First-principles data

| Crystal | Space group | Case | Theory | Remark | Result |
|---|---|---|---|---|---|
| ZnInAsTe | Pmm2 | - | HSE06 | - | volume 28.8 Å³ per atom |
| Mg3TeO6 | R-3 | - | r2SCAN+rVV10 | without LO-TO splitting | highest-frequency Γ mode without LO–TO splitting 792 1/cm |
| Y2AsSe | R-3m | (10-14) surface | r2SCAN | - | γ_surf 0.69 J/m2 |
| V3Re intermetallic | Fm-3m | (211) surface | r2SCAN | - | γ_surf 3.24 J/m2 |